Calculated properties

crystal; symmetry; case; theory; remark; result; experimental value
ScTaO4; I-4m2; -; PBE; doubtful: it includes the strain energy of another functional's geometry; ΔH_f -3.16 eV/atom; -
Ge; Ia-3; -1.5% biaxial strain in the (110) plane; r2SCAN; -; "calculated density 5.840 g cm⁻³; average nearest-neighbour interatomic distance 2.423 Å; distance from germanium to the closest atom in its first coordination shell 2.422 Å; longest Ge bond length in the first coordination shell 2.506 Å; out-of-plane strain ε_⊥ for the (110) orientation 0.822 %"; Ge (δ, cubic, Ia-3): density 5846 kg/m³ (metastable, decompressed from high pressure)
BInN2; R32, rhombohedral; pressure: 4 GPa; rev-vdW-DF2; -; ΔV/V_0 -6.492 %; -
Al5Rh2Ru3; P4/mmm, tetragonal; -2% equibiaxial strain in (100); SevenNet-0 (machine-learned potential); -; atomic volume 13.4 Å3/atom; -
cubic HfO2; Fm-3m, cubic; -; GW (G0W0 from LDA); -; theoretical direct band gap 5.519 eV; HfO2 (phase not stated): smallest direct gap 5.9 eV
NbO4Ti; Pmn2_1, orthorhombic; +1.2% equibiaxial strain in (100); SevenNet-l3i5 (machine-learned potential); -; "strain-induced change in total energy 3.162 meV atom⁻¹; mean in-plane stress σ_∥ (positive = tensile) 3.652 GPa"; -
CGe; Cm, monoclinic; -; GFN1-xTB (tight binding); -; DOS within ~0.2 eV of E_F 0.169 states/eV per atom; -
Au3InO2; R-3m, rhombohedral; -; PBEsol; -; theoretical energy gap 0.00 eV; -
AlGa4InN6; P3m1, trigonal; -3% uniaxial strain parallel to [0001]; revPBE; -; reciprocal of the direction-averaged inverse hole effective mass 0.701 m₀; -
HgPb5S3Te3; P3m1, trigonal; -; PBE; -; ΔH_f -0.27 eV/atom; -
AgIr2Ti; P4/mmm, tetragonal; -; PET-OMat-S (machine-learned potential); -; ΔH_f -0.29 eV/atom; -
InNiSbZn; P3m1, trigonal; +0.5% equibiaxial strain in (0001); SevenNet-l3i5 (machine-learned potential); -; "strain-induced change in total energy 0.374 meV atom⁻¹; mean in-plane stress σ_∥ (positive = tensile) 0.595 GPa"; -